First-principles data

At the LDA level, RbNa2P (R-3m) (remark: without LO-TO splitting) shows a highest phonon wavenumber at q = 0 (without LO–TO splitting) of 228 1/cm.